{"formula": "tetragonal VAgAl₂", "sg": "P4/mmm", "xc": "PBEsol+DMFT", "largest lasting moment of a d shell in the paramagnet [μB]": 0.242, "largest instantaneous moment of a d shell [μB]": 1.856, "mass enhancement of the quasiparticles": 1.257}
{"formula": "cubic RuO₂", "sg": "Pa3̄", "case": "W on the Ru site (W_Ru), sublattice concentration 1/8", "xc": "HISS", "density of states within about 0.4 eV of the Fermi level [states/eV per atom]": 0.296}
{"formula": "rhombohedral Al₂₅Te₂P₂₇", "sg": "R3m", "case": "long dopant–dopant distance", "xc": "r²SCAN+D3(BJ)-ATM", "computed widest gap near the Fermi level [eV]": 0.310, "computed gap between filled and empty levels [eV]": 0.000}
{"formula": "Mg3Y3PtPd2", "sg": "P-62m", "case": "(10-10) surface, 6.3 Å film", "xc": "DFT-PBEsol", "surface energy [J/m²]": 1.2}
{"formula": "Cu2B2SSe3", "sg": "C2", "case": "P substituting for S, 1 in 4", "xc": "DFT (r2SCAN)", "remark": "doubtful: the moment doesn't fit the electron count, so bands are partly filled on this k-mesh", "net spin moment of the cell [μB]": 0.889, "largest spin moment on one atom [μB]": 0.140}
{"formula": "tetragonal HfGeO₄", "sg": "I4₁/a", "case": "Pb on the Ge site (Pb_Ge), sublattice concentration 1/4", "xc": "mBEEF", "remark": "doubtful: it includes the strain energy of another functional's geometry", "substitution energy [eV]": 3.8}
{"formula": "orthorhombic Rb₄AuBr₃", "sg": "Cmmm", "case": "neutral Rb vacancy (V_Rb) (next to 1 Au and 5 Br), 32-atom supercell, referenced to the pure elements", "xc": "hybrid DFT (HSE06)", "remark": "doubtful: it includes the strain energy of another functional's geometry", "formation energy [eV]": 4.2}
{"formula": "tetragonal MgScNi", "sg": "P4/mmm", "case": "(110) face, slab thickness = 4.5 Å", "xc": "DFT-PBEsol", "density of states within about 0.2 eV of the Fermi level [states/eV per atom]": 0.797}
{"formula": "Sr2NiGe", "sg": "R3m", "case": "(11-20) surface, 4.2 Å film", "xc": "HSEsol", "computed band gap [eV]": 0.0}
{"formula": "tetragonal Zr₃Se₂", "sg": "I4/mmm", "xc": "r²SCAN+SOC", "density of states within about 0.4 eV of the Fermi level [states/eV per atom]": 0.417}
{"formula": "orthorhombic La₂Pt₄AlSi₃", "sg": "C222", "case": "neutral Pt vacancy (V_Pt) (site 3 of 3), 30-atom supercell, referenced to the pure elements", "xc": "DFT (r2SCAN)", "formation energy [eV]": 3.5}
{"formula": "monoclinic Sc₆SiSe₅", "sg": "C2/m", "case": "(010) face, slab thickness = 17.2 Å", "xc": "hybrid DFT (HSE06)", "remark": "doubtful: it includes the strain energy of another functional's geometry", "surface energy [J/m²]": 0.8}